## (1 0 0) Mg₂SnSiN₄ surface (space group I4̄), 4.7 Å film
GGA-PBE results
surface energy per unit area: 1.5 J m⁻²

## W₂Mo₂Se₇Te (space group P3m1), W_Mo[0] (next to 3 Se and 3 Te), 36-atom cell, from the pure elements
PBE+D3(BJ) results
formation enthalpy: 0.5 eV

## Zr4CN3 (space group Pm-3m)
r²SCAN results
remark: doubtful: it includes the strain energy of another functional's geometry
mixing enthalpy with respect to Fm3̄m ZrN and Fm3̄m ZrC: -33.02 meV/atom

## Mn₂Pt₂SnSb (space group R3m)
GGA-PBEsol results
enthalpy of formation: -0.3 eV/atom